DFT results

Q: What does DFT-r2SCAN give for Ti3B4N [R-3m]?
A: The density is 4.75 g/cm³, the cohesive energy is 6.72 eV/atom and the states at Fermi level is 0.335 per eV per atom.

When NaAlH4 (I41/a) is measured, the density is 1.251 g/cm³.
Task: estimate the DFT-PBEsol result for NaAlH4 [I-4, no. 82].
Answer: density 1.09 g/cm³